Crystal, Symmetry, Functional, Remark, Result
TiCoSb (titanium cobalt antimonide), "P4/nmm, No. 129", HSE06 hybrid DFT, -, lowest optical phonon at the zone centre (negative if imaginary) 90.90 cm⁻¹
SnPb4S3TeSe, "Imm2, No. 44", LAK, doubtful: it includes the strain energy of another functional's geometry, energy of mixing from Pb4SnS3Se2 and Pb4SnS3Te2 in the Imm2 structure -4.944 meV/atom